Simulation summary

Task: estimate the PBEsol + spin-orbit coupling + Landauer transport result for bcc-W(110)/O/bcc-W(110) with an interfacial O areal density of 3.5 nm⁻² (bottom-to-top order, close-packed directions parallel) (remark: the same calculation in r2SCAN missed its lab check on sharp joins of pure metals; an idealized interface).
Answer: area-specific resistance 0.673 fΩ m², electron reflection coefficient R (mean) 33.4 % and Landauer G/A 0.4967 ×10¹⁵ S/m²

Q: What does LAK + Landauer transport give for the Σ41 (443)[1-10] symmetric tilt grain boundary in fcc Ir (remark: the same calculation in r2SCAN missed its lab check; a lower structure may exist)?
A: The area-specific resistance is 0.528 fΩ m², the electron reflection coefficient R (mean) is 49.8 % and the Landauer G/A is 0.9436 ×10¹⁵ S/m².

Task: estimate the PBEsol + Landauer transport result for the Σ7 (321) twin boundary in B20 CoSi (remark: the same calculation in r2SCAN missed its lab check on pure metals' clean boundaries; sensitive to the cell, as the crystal has few channels; its magnetic state is unsure).
Answer: area-specific resistance 31.1 fΩ m², electron reflection coefficient R (mean) 70.2 % and Landauer G/A 0.02261 ×10¹⁵ S/m²

Task: estimate the r2SCAN + Landauer transport result for the CsCl-type RuSi(110) / 4 atomic planes of hcp Ru(0001) / CsCl-type RuSi(110) junction (stacking listed from the bottom, 8:15:8 coincidence supercell, up to 1.1% strain, close-packed rows aligned) (remark: this method missed its lab check on sharp joins of pure metals; an idealized interface).
Answer: area-specific resistance 7.38 fΩ m², electron reflection coefficient R (mean) 75.7 % and Landauer G/A 0.1025 ×10¹⁵ S/m²

Q: What does r2SCAN + Landauer transport give for the C54 TiSi2(001) / 7.7 C atoms per nm² / bcc Mo(110) junction (bottom first and top last, 4:11 matched surface cells, strain ε_max = 2%, close-packed directions offset by 13° from each crystal to the one above, unit cell with a shortest and c longest) (remark: this method missed its lab check on sharp joins of pure metals; an idealized interface; a lower structure may exist)?
A: The area-specific resistance is 1.99 fΩ m², the ⟨R⟩ for electrons incident from the bottom TiSi2 is 44.1 %, the average electron reflection coefficient, incident from the top Mo is 74.2 % and the Landauer G/A is 0.2976 ×10¹⁵ S/m².

Task: estimate the PBEsol + Landauer transport result for the Σ3 (441)/(225)[1-10] asymmetric tilt grain boundary in CsCl-type IrAl (remark: the same calculation in r2SCAN missed its lab check on pure metals' clean boundaries; may not be converged).
Answer: area-specific resistance 7.81 fΩ m², mean electron reflection probability for incidence from the (441) grain 71.6 %, mean electron reflection probability for incidence from the (225) grain 72.1 % and Landauer G/A 0.09201 ×10¹⁵ S/m²

Q: What does r2SCAN + Landauer transport give for the Σ35 (513)[11-2] symmetric tilt grain boundary in rock-salt TaC (remark: this method missed its lab check on pure metals' clean boundaries; may not be converged)?
A: The area-specific resistance is 1.13 fΩ m², the electron reflection coefficient R (mean) is 55.0 % and the Landauer G/A is 0.4872 ×10¹⁵ S/m².

Q: What does PBEsol + Landauer transport give for the Σ99 (7 7 10)[1-10] symmetric tilt grain boundary in bcc Ta (remark: the same calculation in r2SCAN missed its lab check; may depend on the cell's size)?
A: The area-specific resistance is 0.616 fΩ m², the electron reflection coefficient R (mean) is 52.1 % and the Landauer G/A is 0.8461 ×10¹⁵ S/m².